DFT results

Ca3Zr2O7 member of the Ruddlesden-Popper homologous series, (001) film at +2% biaxial strain, space group Cmc21, the ideal Ruddlesden-Popper cell's axes a ≤ b
functional: DFT (PBEsol)
remark: not checked against measurements
polar displacement parallel to a averaged over zirconium sites: 0.054 Å
mean Zr polar displacement ⟨u_b⟩: 0.054 Å
average polar displacement of Zr along c: 0.000 Å

the reaction Ni(Me-amd)* → Ni(CH3NC(CH3)NCH2)* + H* on Al/Ni-terminated NiAl(110), Me-amd: N,N'-dimethylacetamidinate
functional: rev-vdW-DF2
remark: this method missed its lab check
activation barrier relative to the adsorbed reactant: 1.12 eV

Si0.5Ge0.5(100)-(2×1), with one F on each dimer atom, etch step F(g) → F (on its neighbour Si), with the surface's Si-Si parted (the first reaction of F• near the Ge-Si dimer bond of (*Ge)2(*SiF)GeF), periodic surface cell, 1.22 nm² in area
functional: r2SCAN+rVV10
remark: this method missed its lab check on barriers; a barrierless path may exist; a lower path may exist; another bond may react more easily; its electronic state is in doubt; one random arrangement of the alloy; semilocal DFT tends to lower or remove radicals' barriers; the etchant has already bound at the start; the saddle may be that of another motion
activation energy referenced to the starting configuration of the path: 0.28 eV
energy of the transition state relative to the isolated reactants: -2.84 eV

dissociation of adsorbed Rh(CH2CHCCH2) into Rh* and CH2CHCCH2* on Rh(111)
functional: r2SCAN+rVV10//rev-vdW-DF2
remark: the same calculation in rev-vdW-DF2 missed its lab check; the saddle has no imaginary mode on a rigid slab; the slab's lower magnetic state isn't used
activation barrier relative to the adsorbed reactant: 0.35 eV

uncovered (110) face of molybdenum, C atom (in CH2; bonded to 2 H, and to 3 Mo of the surface) of the adsorbed product of the step Me* → CH2* + H* (earlier: Me is adsorbed alone), adsorption density 0.89 nm⁻²
functional: RPBE ΔSCF on r2SCAN+rVV10 geometries
remark: not checked against measurements; the product may have lower forms
work-function-corrected C 1s binding energy shift vs. C with 4 bonded H neighbours in CH4 vapour (Φ of the adsorbate-free surface added): -2.95 eV

OH/NH-terminated β-Si3N4(0001) (6.0 OH/nm², 6.0 NH/nm²), etch step (*N)2(*NH)Si(OH) + HF(g) → (*N)(*NH)SiF(OH) + *NH (HF breaking the Si-N back bond (to *N), with a neighbouring group of the surface as the proton's relay), simulation box with 1.50 nm² in-plane area
functional: r2SCAN+rVV10
remark: this method missed its lab check on barriers; the surface is metastable, as it has a lower form
E_a (from the adsorbed state): 1.39 eV
E(TS) − E(separated reactants): 0.80 eV
reverse barrier height (from an intermediate state): 0.91 eV
ΔE‡_overall (maximum of E_j − E_i with state j after state i): 1.39 eV

isolated neutral Al–Hg atom pair, positive sign corresponds to δ+ on Hg, lowest electronic state obtained
functional: scalar-relativistic r2SCAN
electric dipole moment at an internuclear distance of 1.2 Å: -0.29 D
electric dipole moment at an internuclear distance of 1.3 Å: 0.00 D
electric dipole moment at an internuclear distance of 1.4 Å: 0.21 D
electric dipole moment at an internuclear distance of 1.5 Å: 0.36 D
electric dipole moment at an internuclear distance of 1.6 Å: 0.46 D
electric dipole moment at an internuclear distance of 1.8 Å: 0.58 D

decomposition of adsorbed Ta(CH3)3Cl to adsorbed Ta(CH3)3 and adsorbed Cl on the nitrogen-terminated (10-11) face of ε-TaN
functional: RPBE//rev-vdW-DF2
remark: this method puts whole depositions too far uphill
surface reaction energy ΔE, each adsorbate in its own cell: -0.42 eV

BaTiO3 (perovskite, 8 f.u. cell, 1 Zr in place of Ti), fully relaxed, space group R3m
functional: r2SCAN+rVV10
remark: not checked against measurements
greatest distance of any O atom from its ideal site: 0.09 Å

Pt(111) with its terrace covered by 0.9 F per nm², etch step *PtF5 + *F → PtF6(g) (the Pt is an adatom, and takes F from the terrace), periodic surface cell, 1.07 nm² in area
functional: r2SCAN+rVV10
remark: not checked against measurements; its electronic state is in doubt
reaction energy to the adsorbed product in its lowest form found: 0.19 eV

freestanding 6-cation-layer (100) slab cleaved from bulk C2/m β-Ga2O3, indexed on a 12.2 × 3.0 × 5.8 Å cell, 2×1 cell, with 1 × (3 O replaced by 2 N) on each face per 35 Å² cell
functional: r2SCAN+rVV10
remark: not checked against measurements; the k-mesh can miss a band edge
χ (bulk CBM, two-surface average): 5.14 eV

substrate-free 1L h-BN with one adsorbed Ti atom
functional: dielectric-dependent range-separated hybrid r2SCAN
remark: the electrons may not be bound; such values missed their lab check
(0/−1) defect level above the top of the valence band: 7.30 eV
(0/-1) charge transition level relative to the vacuum level: -0.55 eV

WN (space group #221), V_N–F complex, F coordinated by 4 W and 8 N, vacancy formation energy included, F from HF releasing H2, removed N referenced to elemental N
functional: PBEsol on rescaled r2SCAN geometries
remark: not checked against measurements
E_sol (no ZPE): 1.88 eV
energy of solution corrected for zero-point vibrations using r2SCAN frequencies: 1.83 eV

reaction Al(CH3CH(CH2)CH3)(acac)* → Al(acac)* + CH3CH(CH2)CH3* on Al-terminated θ-CuAl2(001), acac: acetylacetonate
functional: rev-vdW-DF2
remark: this method missed its lab check
activation barrier relative to the adsorbed reactant: 1.42 eV

Ca/Hf co-substituted wurtzite GaN with cation-site fractions of 8.33% Ca and 8.33% Hf, fully relaxed, single Ga40Ca4Hf4N48 SQS
functional: r2SCAN meta-GGA
remark: not checked against measurements
piezoelectric coupling coefficient k_t^2: 3.3 %

gaseous Zr(NH2)2(NMe2)2, name: diamidobis(dimethylamido)zirconium
functional: PBE0-D3(BJ)//ωB97X-D3(BJ)
remark: not checked against measurements; more diffuse functions might bind the anion more; the ion is at best metastable
adiabatic electron affinity (EA_a): -0.45 eV
anion VDE: 0.25 eV